Calculated properties

crystal & space group & case & functional & remark & upper limit of the stable charge-state range [e] & lowest thermodynamically stable charge state [e] \\
\hline
monoclinic HfO2 & P21/c & Cd on Hf's site & hybrid DFT (HSE06) & - & 2 & -2 \\
ferroelectric orthorhombic ZrO2 & - & hydrogen-for-oxygen substitution, lattice site of multiplicity 4 and Wyckoff letter a, bonded to 3 Zr and 1 O, bond lengths averaging 2.23 Å & hybrid DFT (HSE06) & the carriers may be the host's own; a further charge may be stable; this method missed its lab check & 1 & -1 \\
ZnTe & - & ruthenium interstitial & DD-RSH-CAM & a lower state may be missing; a charge may not be stable; a further charge may be stable; this method missed its lab check & 2 & -2 \\
rutile TiO2 & - & zinc interstitial & hybrid DFT (HSE06) & a lower state may be missing; a further charge may be stable; this method missed its lab check & 2 & 0.00 \\
Si & - & manganese interstitial & DD-RSH-CAM & a lower state may be missing; this method missed its lab check & 2 & 0.00 \\
2H-WSe2 & P63/mmc & H on Se's site & hybrid DFT (HSE06) & this method missed its lab check & 1 & -1 \\
rhombohedral Sb2Te3 & R-3m & hafnium-for-antimony substitution & hybrid DFT (HSE06) & a further charge may be stable; this method missed its lab check & 1 & 0.00 \\
GaAs & - & magnesium interstitial & DD-RSH-CAM & a lower state may be missing; a further charge may be stable; this method missed its lab check & 2 & 0.00 \\